Simulation summary

compound; symmetry; system; method; remark; result; measured
orthorhombic CrIr5; No. 65; -; r2SCAN meta-GGA; -; lowest zone-centre optic mode frequency (negative when imaginary) 114.1 cm^-1; -
trigonal AlC2Ta2Zr3; No. 156; -; SCAN; -; electronic density of states near the Fermi level (within about 0.2 eV) 0.615 states/eV per atom; -
monoclinic ordered LaAl0.5Ga0.5; No. 6; -; HSE06 hybrid DFT; -; theoretical bandgap 0.00 eV; -
cubic Hf4N; No. 221; -1.5% uniaxial strain along [001]; SCAN+rVV10; -; "electronic density of states near the Fermi level (within about 0.2 eV) 0.815 states/eV per atom; strain energy 2.000 meV per atom; stress along the uniaxial loading direction (positive for tension) -3.143 GPa"; -
monoclinic ordered Li0.2K0.4Rb0.4F; No. 12; -; HSE06+BSE; -; "lowest direct exciton binding energy 1.362 eV; energy of the lowest optically active exciton 6.399 eV; index of refraction n at a wavelength of 589 nm accounting for electron-hole attraction 1.483"; -
hexagonal ordered Zn0.5Cd0.5O; No. 187; -; r2SCAN+rVV10; doubtful: it includes the strain energy of another functional's geometry; excess enthalpy over a mechanical mixture of P63/mmc CdO and P63/mmc ZnO 134.2 meV per atom; -
MgWO4; I41/a; -; PET-MAD-S 1.6 (machine-learned potential); -; lowest zone-centre optic mode frequency (negative when imaginary) 56.04 cm^-1; -
cubic CsORb; No. 216; -; DFT (PBEsol); -; effective mass of electrons 0.33 m_e; -
β-vanadia; -; -; vdW-DF-cx; doubtful: it includes the strain energy of another functional's geometry; E_f -2.50 eV atom⁻¹; V2O5 (Pmmn): formation enthalpy = -2.3 eV/atom (298 K)
monoclinic AgCl3Pb; No. 6; -; r2SCAN meta-GGA; -; mean atomic volume 32.6 Å³ per atom; -
monoclinic CdS4Te2Zn5; No. 8; -; DFT (PBEsol); doubtful; "mean electronic dielectric constant ε_∞ 7.332; n_∞ (orientational average) 2.708"; -
trigonal S2Te2WZr; No. 156; at 2 GPa; rVV10; without LO-TO splitting; ω_max(Γ) 363 cm^-1; -